First-principles data

## Zn4SeS2Te in Cm
vdW-DF-cx results
calculated minimum direct energy gap: 0.898 eV

## orthorhombic Sr2AgZn in Amm2
TPSS results
N(E) within ~0.2 eV of EF: 0.675 states/eV per atom
mean Fermi speed: 4.310 10⁵ m/s

## MgPbCdZnTe4 in P2/m
hybrid DFT (HSE06) results
E_form: -0.48 eV atom⁻¹

## orthorhombic Mg3Ta2NbPt6 in Cmmm
DFT-LDA results
N(E) within ~0.4 eV of EF: 0.393 states/eV per atom
enthalpy of mixing ΔH_mix from the P4/mmm end members MgTaPt2 and MgNbPt2: -1.554 meV per atom

## Cu3SeF2 in Immm
DFT-LDA results
volume: 12.7 A^3/atom

## MgZn4Se3Te2 in Cm
DFT (PBEsol) results
volume: 25.3 A^3/atom

## triclinic ZnAl2SeTe3 in P1
DFT (r2SCAN) results
remark: without LO-TO splitting
highest Γ-point phonon frequency: 346 cm-1

## rhombohedral NaCaCdInBr6 in R3
DFT (PBEsol) results
static k value: 11.0